| crystal | space group | case | theory | remark | result | lab value |
|---|---|---|---|---|---|---|
| AuRuNiSi3 | Pm, no. 6 | - | HSE | - | cell volume per atom 14 Å³/atom | - |
| Co4PtCu | P-6 | - | DFT-LDA | - | magnetization M 1.2 μ_B/atom | - |
| LaAgSbF | P4/nmm, no. 129 | uniaxial [001] strain of -3%, laterally clamped | r²SCAN | - | average nearest-neighbor distance ⟨dNN⟩ 2.716 Å; min. Ag–1NN distance 2.830 Å; maximum distance from Ag to its first-shell neighbors 3.038 Å | - |
| B1 CdO | - | - | rev-vdW-DF2 | - | single-crystal elastic constant C44 45.00 GPa; Poisson's ratio νH in the Hill approximation 0.341; speed of sound (longitudinal, polycrystalline) 4.966 km/s; shear sound speed (polycrystalline) 2.440 km/s; θD^el 342.6 K | Debye temperature 255 K (NaCl type, 298 K, diffraction, X-ray Debye-Waller factors) |
| RbKPb2P2 | P3m1 | on the lattice of RbKPb2As2 | GGA-PBEsol | - | calculated lowest direct band-gap energy E_dir 0.794 eV | - |
| FeGe2 | P42/mnm, no. 136 | - | SevenNet-l3i5 (machine-learned potential) | - | K0 78 GPa | - |
| La2BiAlO6 | I4/m, no. 87 | - | HSE06+BSE | - | R(589 nm) 15.90 %; index of refraction n for 589 nm light 2.326 | - |
| ordered Si0.5Ge0.5 | P-4m2, no. 115 | (100) in-plane biaxial strain of +1% | PET-OMat-S (machine-learned potential) | - | strain-induced change in total energy 2.194 meV/atom; avg. in-plane stress (+ = tension) 1.614 GPa | - |
| orthorhombic perovskite KNbO3 | - | sheared by +4.5% between the [001] and [100] axes | HSE | doubtful: the cells may differ in a second way, such as a distortion that only some of them made, so their differences needn't come from the stated change | calculated lowest direct band-gap energy E_dir 4.641 eV | - |
| HfTiNbGe | P4mm | - | r2SCAN+SOC | - | cell volume per atom 18 Å³/atom | - |
| MnAl2TiO6 | R3, no. 146 | (0001) in-plane biaxial strain of +0.5% | r²SCAN | not the ground state | cell volume per atom 10 Å³/atom | - |
| CCl3F3Si | C2/m, no. 12 | - | HSE06+D3 | - | calculated band gap 7.9 eV | - |